Simulation summary

| compound | symmetry | system | method | result |
|---|---|---|---|---|
| cubic Mo3Rh | Pm-3n | (110) biaxial strain, ε = +0.75% | MACE-MPA-0 (machine-learned potential) | strain energy E_s 1.710 meV per atom; direction-averaged in-plane stress σ_ip (positive for tension) 2.349 GPa |
| monoclinic NbSeBr2 | C2 | - | r2SCAN+D3(BJ) | E_f -1.03 eV atom⁻¹ |
| orthorhombic LiMoPO | Pmma | (100) biaxial strain, ε = +1.2% | GGA-PBEsol | DOS near E_F (about ±0.2 eV) 0.636 states/eV per atom; strain energy E_s 1.811 meV per atom; direction-averaged in-plane stress σ_ip (positive for tension) 1.948 GPa |
| cubic Sc2GeS4 | Fd-3m | keeping the Sc2GeSe4 lattice | GGA-PBEsol | bulk modulus K 37 GPa |